Calculated properties

As substituting for Te (site 1 of 7) in HgZn6Te7 in P1 (1 in 14) was studied in r2SCAN, where its a equals 4.310 angstrom, its b-axis length equals 7.512 angstrom, its unit-cell parameter c equals 13.12 angstrom, its ⟨d_NN⟩ (dopant site, 4-fold coordination) equals 2.492 angstrom and its per-atom volume change ΔV/V_0 equals -1.887 %.
Within r²SCAN+D3(BJ), Br substituting for Te in Zr3Te2 in I4/mmm (1 in 10) is found to have an a of 3.733 angstrom, a unit-cell parameter c of 18.08 angstrom, a ⟨d_NN⟩ (dopant site, 5-fold coordination) of 2.866 angstrom and a per-atom volume change ΔV/V_0 of -0.723 %.
A lithium atom occupying a magnesium lattice site (next to 1 Au, 8 Mg and 3 Pt) in Au2Pt2Mg7 in Imm2, no. 44 (4.76% Li) was studied in r2SCAN, where its a equals 4.277 angstrom, its b-axis length equals 12.57 angstrom, its unit-cell parameter c equals 7.347 angstrom, its ⟨d_NN⟩ (dopant site, 12-fold coordination) equals 2.918 angstrom and its per-atom volume change ΔV/V_0 equals -1.093 %.
A silver atom occupying a cadmium lattice site (site 3 of 4) in Zn2Cd4S3Te3 in P1, no. 1 (1 in 8) was studied in PBEsol, where its a equals 4.152 angstrom, its b-axis length equals 7.460 angstrom, its unit-cell parameter c equals 11.20 angstrom, its ⟨d_NN⟩ (dopant site, 4-fold coordination) equals 2.554 angstrom and its per-atom volume change ΔV/V_0 equals -1.380 %.
Se substituting for Br (next to 3 Sc and 1 Y) in Y2Sc2BBr5 in C2/m (1 in 15) was studied in r2SCAN, where its a equals 17.09 angstrom, its b-axis length equals 3.824 angstrom, its unit-cell parameter c equals 8.117 angstrom, its ⟨d_NN⟩ (dopant site, 4-fold coordination) equals 2.783 angstrom and its per-atom volume change ΔV/V_0 equals -0.922 %.
Within r²SCAN+D3(BJ), a tellurium atom occupying a selenium lattice site (site 1 of 3) in monoclinic As2Se3 in P21/c, no. 14 (1 in 24) is found to have an a of 4.356 angstrom, a b-axis length of 10.05 angstrom, a unit-cell parameter c of 12.81 angstrom, a ⟨d_NN⟩ (dopant site, 2-fold coordination) of 2.606 angstrom and a per-atom volume change ΔV/V_0 of 1.146 %.
Ag3Cu in R-3m was studied in r2SCAN, where its a equals 2.847 angstrom, its unit-cell parameter c equals 54.51 angstrom, its density ρ equals 10.08 g/cm^3, its avg. NN distance r_NN equals 2.711 angstrom and its minimum interatomic distance equals 2.462 angstrom.
Within PBEsol, Ni3Co in R-3m, no. 166 is found to have an a of 2.445 angstrom, a unit-cell parameter c of 24.05 angstrom, a density ρ of 9.399 g/cm^3, an avg. NN distance r_NN of 2.442 angstrom and a minimum interatomic distance of 2.441 angstrom.
As substituting for Se (3-fold site) in RbTlCdSe2 in C2/m (1 in 12) was studied in r2SCAN (remark: doubtful), where its a equals 17.82 angstrom, its unit-cell parameter c equals 9.850 angstrom and its per-atom volume change ΔV/V_0 equals -0.589 %.
Within r2SCAN, a barium atom occupying an yttrium lattice site in Al6GaYN8 in P-42m, no. 111 (1 in 4) is found to have an a of 4.514 angstrom, a unit-cell parameter c of 9.036 angstrom, a ⟨d_NN⟩ (dopant site, 4-fold coordination) of 2.381 angstrom and a per-atom volume change ΔV/V_0 of 1.092 %.
Pb2CdSe2Te in Immm was studied in r2SCAN, where its a equals 4.340 angstrom, its b-axis length equals 6.145 angstrom and its unit-cell parameter c equals 13.00 angstrom.
La5Ga2Sn in I4/mcm was studied in r2SCAN, where its a equals 8.562 angstrom and its unit-cell parameter c equals 13.59 angstrom.
Within r2SCAN, a lithium atom occupying a cobalt lattice site in D019 Co3W (1 in 18) is found to have an a of 5.062 angstrom, a unit-cell parameter c of 4.092 angstrom, a ⟨d_NN⟩ (dopant site, 12-fold coordination) of 2.534 angstrom and a per-atom volume change ΔV/V_0 of -0.304 %.
Within r2SCAN, a nitrogen atom occupying an oxygen lattice site in MoTiBa2O6 in I4/mmm, no. 139 (1 in 18) is found to have an a of 5.701 angstrom, a unit-cell parameter c of 8.037 angstrom, a ⟨d_NN⟩ (dopant site, 2-fold coordination) of 1.978 angstrom and a per-atom volume change ΔV/V_0 of 0.724 %.
Within r2SCAN, Cu substituting for Ni (site 3 of 3) in CoPt2Ni in Cm (1 in 12) is found to have an a of 5.399 angstrom, a b-axis length of 5.401 angstrom, a unit-cell parameter c of 11.26 angstrom, a ⟨d_NN⟩ (dopant site, 12-fold coordination) of 2.668 angstrom and a per-atom volume change ΔV/V_0 of 0.124 %.
Within r2SCAN, C substituting for Sn in Sn3Ge5 in P-43m (8.33% C) is found to have an a of 5.920 angstrom, a ⟨d_NN⟩ (dopant site, 4-fold coordination) of 2.101 angstrom and a per-atom volume change ΔV/V_0 of -4.879 %.